With DFT-HSE06, we obtain for Bi2Sb4O8S (P-1) (remark: doubtful: it includes the strain energy of another functional's geometry) an excess enthalpy over a mechanical mixture of R-3 Bi6O8S and R-3 Sb6O8S of -13.51 meV per atom.